Simulation summary

Compound & Space group & Case & Functional & Remark & Result \\
\hline
orthorhombic silver sulfide bromide & Cmcm, No. 63 & - & r²SCANh & - & volume 22.6 Å³ per atom \\
ScTi4N4 & C2/m & - & r2SCAN meta-GGA & - & volume 10.9 Å³ per atom \\
orthorhombic In$_{4}$Pt$_{2}$Th$_{5}$ & Pbam, No. 55 & (401) facet & r2SCAN meta-GGA & - & surface energy 1.14 J/m² \\
KMoN2 & C2/c & - & HSE06 hybrid DFT & - & calculated band gap 0.56 eV \\
cubic Co$_{15}$Ga$_{16}$U & Fm$\bar{3}$m, No. 225 & treated as non-magnetic & r2SCAN meta-GGA & - & formation energy -0.04 eV per atom \\
orthorhombic La$_{3}$O$_{7}$Rh$_{2}$ & Cmc2$_{1}$, No. 36 & - & r2SCAN meta-GGA & the magnetic order is undecided & net magnetic moment 0.08 μB per atom \\
monoclinic As$_{19}$Mo$_{25}$ & Cm, No. 8 & (10$\bar{1}$) facet & r2SCAN meta-GGA & - & surface energy 1.28 J/m² \\
Ba2Ru7O18 & P-1 & - & r2SCAN meta-GGA & - & bulk modulus 134 GPa \\
monoclinic C$_{9}$Sc$_{4}$V$_{7}$ & Cm, No. 8 & (301) facet & r2SCAN meta-GGA & - & surface energy 1.60 J/m² \\
tetragonal CaF$_{4}$La$_{2}$O$_{2}$ & I4/mmm, No. 139 & - & r²SCAN+rVV10 & - & bulk modulus 107 GPa \\
cubic BiK$_{3}$S$_{3}$ & P2$_{1}$3, No. 198 & (111) facet & r²SCAN+rVV10 & - & surface energy 0.43 J/m² \\
triclinic Ga$_{2}$Ge$_{2}$La$_{8}$Mg$_{4}$O$_{23}$ & P1, No. 1 & element: O, temperature: 1200, vacancies: 2 & PET-MAD corrected by r²SCAN+U, by classical dynamics & - & log10 of O's tracer diffusion coefficient (or its upper limit) at 1200 K with 2% of its sites empty, in dynamics under a potential corrected by DFT -6.14 cm²/s; log ionic conductivity of O (or its upper limit) at 1200 K with 2% of its sites empty -0.45 log₁₀ of S/cm; activation energy of O's diffusion with 2% of its sites empty, in dynamics under a potential corrected by DFT 0.63 eV \\